Computed values

Cu2 Sn2 Sr1 in #12, (001) face, terminated by Sn over Cu / r2SCAN meta-GGA / work function: 4.5 eV
Ca2Ni7 in R-3m, (01-12) surface, ending in CaNi2 over 2 Ni / r2SCAN meta-GGA / work function: 3.4 eV
Al1 Pb3 Zr5 in #193, (10$\bar{1}$1) face, terminated by a half-occupied layer of Pb over Zr / r2SCAN meta-GGA / work function: 3.8 eV
LiCa2Si3 in Pnnm, (100) surface, ending in half a plane of Li over Si / r2SCAN meta-GGA / work function: 3.8 eV
Nb1 S2 Sn1 in #194, (10$\bar{1}$1) face, terminated by S over S and Nb / r2SCAN meta-GGA / work function: 4.7 eV
Sr2CaAg2 in P4/mbm, (110) surface, ending in half a plane of Ca over Sr / r2SCAN meta-GGA / work function: 2.7 eV
LaAuBi2 in P4/nmm, (100) surface, ending in LaAuBi2 over LaAuBi2 / r2SCAN+rVV10 / work function: 3.7 eV
LaNiGe2 in Cmcm, (010) surface, ending in Ge over La / r2SCAN meta-GGA / work function: 4.5 eV
Cu1 Ni1 Y2 in #38, (100) face, terminated by YNi over YCu / r2SCAN meta-GGA / work function: 3.2 eV
Co5 Ga6 in #71, (101) face, terminated by Co over 2 Ga / r2SCAN meta-GGA / work function: 4.2 eV
Ba1 Ga3 Sr1 in #63, (170) face, terminated by Ga (out of BaGa) over Sr, Ba (out of BaGa), Ga, Ga, Ga (out of BaGa), Sr, Sr, Ba (out of BaGa) and Ga / r2SCAN meta-GGA / work function: 2.5 eV
Nb6 Zn7 in #166, (10$\bar{1}$1) face, terminated by a half-occupied layer of Nb over 2 Zn / r2SCAN meta-GGA / work function: 4.4 eV
Pt3 Sb1 in #139, (112) face, terminated by 2 Pt over Pt / r2SCAN meta-GGA / work function: 5.2 eV
cubic Laves phase CaPt$_{2}$, (110) face, terminated by CaPt over Pt / r2SCAN meta-GGA / work function: 3.1 eV
Lu1 Ni1 Sn4 in #65, (010) face, terminated by a half-occupied layer of Sn over Lu / r2SCAN meta-GGA / work function: 4.3 eV
Pt8 V1 in #139, (100) face, terminated by Pt over 2 Pt / r2SCAN meta-GGA / work function: 5.3 eV